Calculated properties

GGA-PBEsol predicts that SnCr<sub>2</sub>NiO<sub>6</sub> [#146] has a formation energy from the elements of -1.6 eV per atom.
r²SCAN+D3(BJ) predicts that InGa4As5 [R3m] (remark: doubtful: it includes the strain energy of another functional's geometry) has a formation energy from the elements of -0.4 eV per atom.
MACE-MPA-0 (machine-learned potential) predicts that Sn<sub>3</sub>ZnPb<sub>2</sub>Se<sub>6</sub> [#12] has a formation energy from the elements of -0.5 eV per atom.
GGA-PBEsol gives Sn<sub>4</sub>Ge<sub>2</sub>SeS<sub>5</sub> [#8] a formation energy from the elements of -0.4 eV per atom.
r2SCAN meta-GGA gives TaSi2C3 [I-4m2] a formation energy from the elements of 0.0 eV per atom.
r²SCAN+SOC gives In<sub>2</sub>PdLaSi [#44] a formation energy from the elements of -0.6 eV per atom.
MACE-MPA-0 (machine-learned potential) predicts that Zn<sub>7</sub>Se<sub>6</sub>Te [#160] has a formation energy from the elements of -0.7 eV per atom.
MACE-MPA-0 (machine-learned potential) gives In<sub>3</sub>CuLa<sub>4</sub> [#25] a formation energy from the elements of -0.4 eV per atom.